DFT results

## 1L-MoSe₂/1L-WSe₂/1L-MoSe₂ (AbA CaC AcA from the bottom), stacking listed bottom to top, anions in uppercase, layers strained to a common in-plane lattice constant
r²SCAN+rVV10 results
remark: not checked against measurements
valence band maximum relative to the vacuum above (at Γ): -5.189 eV
share of the valence band maximum on layer 1 from the bottom: 21 %
share of the valence band maximum on layer 2 from the bottom: 64 %
share of the valence band maximum on layer 3 from the bottom: 16 %
conduction band minimum relative to the vacuum above (at K): -4.000 eV
share of the conduction band minimum on layer 1 from the bottom: 0.00 %

## an 8-layer stack of WS2 in AbA BcB CaC AbA BcB CaC AbA BcB stacking, sites lettered from the bottom, anions in capitals
r²SCAN+rVV10 results
remark: not checked against measurements
valence band maximum relative to the vacuum above (at Γ): -5.409 eV
share of the valence band maximum on layer 1 from the bottom: 0.00 %
share of the valence band maximum on layer 2 from the bottom: 0.00 %
share of the valence band maximum on layer 3 from the bottom: 0.00 %
share of the valence band maximum on layer 4 from the bottom: 2 %
share of the valence band maximum on layer 5 from the bottom: 12 %

## 5-ML WSe₂ with AbA/CaC/AcA/CaC/AbA interlayer registry, stacking listed bottom to top, anions in uppercase
rev-vdW-DF2 with spin-orbit coupling results
remark: not checked against measurements
valence band maximum relative to the vacuum above (at Γ): -5.084 eV
share of the valence band maximum on layer 1 from the bottom: 7 %
share of the valence band maximum on layer 2 from the bottom: 26 %
share of the valence band maximum on layer 3 from the bottom: 34 %
share of the valence band maximum on layer 4 from the bottom: 26 %
share of the valence band maximum on layer 5 from the bottom: 7 %

## 2D heterojunction of monolayer InSe and polar α-In₂Se₃-structured monolayer Al₂Te₃, 1×1 InSe on the tetrahedral side of a 1×1 polar layer strained to match, P toward InSe
HSE06 on r²SCAN+rVV10 geometries results
remark: not checked against measurements
valence band maximum relative to the vacuum above (at 0.26 of the way from Γ to M): -4.438 eV
share of the valence band maximum on layer 1 from the bottom: 100 %
share of the valence band maximum on layer 2 from the bottom: 0.00 %
conduction band minimum relative to the vacuum above (at Γ): -4.022 eV
share of the conduction band minimum on layer 1 from the bottom: 6 %
share of the conduction band minimum on layer 2 from the bottom: 94 %

## a stack of MoS2, WS2 and WS2 (bottom to top) in AbA BcB CbC stacking, sites lettered from the bottom, anions in capitals, strained to a common lattice
LDA results
remark: not checked against measurements
valence band maximum relative to the vacuum above: -5.387 eV
conduction band minimum relative to the vacuum above: -4.398 eV

## 5-layer stack of BN in Ab Ba Ab Ba Ab stacking, stacking listed bottom to top, anions in uppercase
LDA results
remark: not checked against measurements
valence band maximum relative to the vacuum above: -6.116 eV
conduction band minimum relative to the vacuum above: -2.035 eV

## a 4-layer stack of InSe in AbbA CaaC AccA CaaC stacking, sites lettered from the bottom, anions in capitals
rev-vdW-DF2 with spin-orbit coupling results
remark: not checked against measurements
valence band maximum relative to the vacuum above (at 0.17 of the way from Γ to M): -5.626 eV
share of the valence band maximum on layer 1 from the bottom: 18 %
share of the valence band maximum on layer 2 from the bottom: 36 %
share of the valence band maximum on layer 3 from the bottom: 32 %
share of the valence band maximum on layer 4 from the bottom: 14 %
conduction band minimum relative to the vacuum above (at Γ): -5.019 eV

## 3R-stacked bilayer MoS₂ (AbA BcB), εxx = εyy = -1%, atomic planes listed from the bottom, A/B/C for anions and a/b/c for cations
LDA results
remark: not checked against measurements
valence band maximum relative to the vacuum above: -5.735 eV
conduction band minimum relative to the vacuum above: -4.502 eV

## 2D heterojunction of monolayer InSe and polar α-In₂Se₃-structured monolayer Ga₂Te₃, 1×1 InSe on the tetrahedral side of a 1×1 polar layer strained to match, P toward InSe
optB86b-vdW results
remark: not checked against measurements; rough, as the gap is nearly or fully closed
valence band maximum relative to the vacuum above: -4.608 eV
conduction band minimum relative to the vacuum above: -4.632 eV

## antiparallel bilayer of MoSe2 in AbA BaB stacking, stacking listed bottom to top, anions in uppercase
LDA results
remark: not checked against measurements
valence band maximum relative to the vacuum above: -5.325 eV
conduction band minimum relative to the vacuum above: -4.231 eV

## anti-aligned ZrSe₂ bilayer in the AbC AcB registry, stacking listed bottom to top, anions in uppercase
r²SCAN+rVV10 results
remark: not checked against measurements
valence band maximum relative to the vacuum above (at Γ): -5.927 eV
share of the valence band maximum on layer 1 from the bottom: 78 %
share of the valence band maximum on layer 2 from the bottom: 22 %
conduction band minimum relative to the vacuum above (at M): -5.164 eV
share of the conduction band minimum on layer 1 from the bottom: 1 %
share of the conduction band minimum on layer 2 from the bottom: 99 %

## a 3-layer stack of GaS in AbbA CaaC AbbA stacking, sites lettered from the bottom, anions in capitals
HSE06 on r²SCAN+rVV10 geometries results
remark: not checked against measurements
valence band maximum relative to the vacuum above (at 0.12 of the way from Γ to M): -6.352 eV
share of the valence band maximum on layer 1 from the bottom: 24 %
share of the valence band maximum on layer 2 from the bottom: 52 %
share of the valence band maximum on layer 3 from the bottom: 24 %
conduction band minimum relative to the vacuum above (at M): -3.684 eV
share of the conduction band minimum on layer 1 from the bottom: 22 %

## an SnS-type monolayer of GeSe, at -2% strain along the armchair axis with the other axis held, relaxed from a polar start
PBEsol results
remark: not checked against measurements
valence band maximum relative to the vacuum above: -4.202 eV
conduction band minimum relative to the vacuum above: -3.426 eV

## bilayer of α-In2Se3-type Ga2S3 (fourfold side up) on α-In2Se3-type Ga2S3 (fourfold side down) in AbBcA CaBbC stacking, stacking listed bottom to top, anions in uppercase
rev-vdW-DF2 with spin-orbit coupling results
remark: not checked against measurements
valence band maximum relative to the vacuum above (at 0.31 of the way from Γ to M): -5.519 eV
share of the valence band maximum on layer 1 from the bottom: 50 %
share of the valence band maximum on layer 2 from the bottom: 50 %
conduction band minimum relative to the vacuum above (at Γ): -3.985 eV
share of the conduction band minimum on layer 1 from the bottom: 50 %
share of the conduction band minimum on layer 2 from the bottom: 50 %

## a parallel bilayer of HfSe2 in AbC BcA stacking, sites lettered from the bottom, anions in capitals
LDA results
remark: not checked against measurements; rough, as the gap is nearly or fully closed
valence band maximum relative to the vacuum above: -5.517 eV
conduction band minimum relative to the vacuum above: -5.388 eV

## AbBcA BaCcB structure of bilayer α-In₂Se₃ with octahedral sides in and tetrahedral sides out, stacking listed bottom to top, anions in uppercase
optB86b-vdW results
remark: not checked against measurements; a layer's own planes slip at some shifts, so it may keep its form only by symmetry
valence band maximum relative to the vacuum above: -5.195 eV
conduction band minimum relative to the vacuum above: -4.666 eV

## an α-In2Se3-type monolayer of In2S3, at -1% biaxial strain, relaxed from a polar start, fourfold metal below and sixfold above
PBEsol with spin-orbit coupling results
remark: not checked against measurements; another form is lower than the polar one
valence band maximum relative to the vacuum above (at 0.25 of the way from Γ to M): -6.971 eV
conduction band minimum relative to the vacuum above (at Γ): -5.767 eV

## a bilayer of MoSSe (S-Mo-Se from the bottom) on MoSSe (Se-Mo-S from the bottom) in AbA CbC stacking, sites lettered from the bottom, anions in capitals
HSE06 on r²SCAN+rVV10 geometries results
remark: not checked against measurements
valence band maximum relative to the vacuum above (at Γ): -5.104 eV
share of the valence band maximum on layer 1 from the bottom: 50 %
share of the valence band maximum on layer 2 from the bottom: 50 %
conduction band minimum relative to the vacuum above (at K): -3.639 eV
share of the conduction band minimum on layer 1 from the bottom: 50 %
share of the conduction band minimum on layer 2 from the bottom: 50 %

## MoSSe/MoSe₂ heterobilayer with AbA BaB stacking (MoSSe on top, Se-Mo-S from bottom to top), stacking listed bottom to top, anions in uppercase, layers strained to a common in-plane lattice constant
r²SCAN+rVV10 results
remark: not checked against measurements
valence band maximum relative to the vacuum above (at Γ): -6.031 eV
share of the valence band maximum on layer 1 from the bottom: 21 %
share of the valence band maximum on layer 2 from the bottom: 79 %
conduction band minimum relative to the vacuum above (at K): -4.721 eV
share of the conduction band minimum on layer 1 from the bottom: 0.00 %
share of the conduction band minimum on layer 2 from the bottom: 100 %

## parallel bilayer of ZrS2 on H-MoTe2 in AbA BcA stacking, stacking listed bottom to top, anions in uppercase, layers strained to a common in-plane lattice constant
rev-vdW-DF2 results
remark: not checked against measurements; rough, as the gap is nearly or fully closed
valence band maximum relative to the vacuum above: -5.609 eV
conduction band minimum relative to the vacuum above: -5.614 eV

## bilayer van der Waals heterostructure of PtSe₂ on ZrS₂ in the antiparallel AbC AcB configuration, stacking listed bottom to top, anions in uppercase, layers strained to a common in-plane lattice constant
rev-vdW-DF2 with spin-orbit coupling results
remark: not checked against measurements
valence band maximum relative to the vacuum above (at Γ): -5.614 eV
share of the valence band maximum on layer 1 from the bottom: 0.00 %
share of the valence band maximum on layer 2 from the bottom: 100 %
conduction band minimum relative to the vacuum above (at M): -5.429 eV
share of the conduction band minimum on layer 1 from the bottom: 99 %
share of the conduction band minimum on layer 2 from the bottom: 1 %

## antiparallel bilayer of WSi2N4 in AbBcBbA CbBaBbC stacking, stacking listed bottom to top, anions in uppercase
rev-vdW-DF2 with spin-orbit coupling results
remark: not checked against measurements
valence band maximum relative to the vacuum above (at Γ): -5.337 eV
share of the valence band maximum on layer 1 from the bottom: 50 %
share of the valence band maximum on layer 2 from the bottom: 50 %
conduction band minimum relative to the vacuum above (at K): -3.319 eV
share of the conduction band minimum on layer 1 from the bottom: 50 %
share of the conduction band minimum on layer 2 from the bottom: 50 %

## 4-layer stack of H-MoTe2 in AbA BcB CaC AbA stacking, stacking listed bottom to top, anions in uppercase
HSE06 on r²SCAN+rVV10 geometries results
remark: not checked against measurements
valence band maximum relative to the vacuum above (at K): -5.208 eV
share of the valence band maximum on layer 1 from the bottom: 0.00 %
share of the valence band maximum on layer 2 from the bottom: 0.00 %
share of the valence band maximum on layer 3 from the bottom: 1 %
share of the valence band maximum on layer 4 from the bottom: 99 %
conduction band minimum relative to the vacuum above (at 0.60 of the way from Γ to K): -3.871 eV

## a parallel bilayer of CdI2-type PbCl2 on InSe in AbbA CaB stacking, sites lettered from the bottom, anions in capitals, strained to a common lattice
optB86b-vdW results
remark: not checked against measurements
valence band maximum relative to the vacuum above: -5.998 eV
conduction band minimum relative to the vacuum above: -4.706 eV

## stack of α-In2Se3-type Ga2Se3 (fourfold side down), α-In2Se3-type Ga2Se3 (fourfold side up) and α-In2Se3-type Ga2Se3 (fourfold side down) (bottom to top) in AbBcA BaCcB CaAbC stacking, stacking listed bottom to top, anions in uppercase
optB86b-vdW results
remark: not checked against measurements
valence band maximum relative to the vacuum above: -6.103 eV
conduction band minimum relative to the vacuum above: -5.456 eV

## an SnS-type monolayer of SnSe, at +2% biaxial strain, relaxed from a polar start
PBEsol results
remark: not checked against measurements
valence band maximum relative to the vacuum above: -4.448 eV
conduction band minimum relative to the vacuum above: -3.615 eV